DFT results

## CrSnTe4 (Imma)
r2SCAN+rVV10 results
Fermi-level density of states g(EF) in the presence of SOC: 0.42 per eV per atom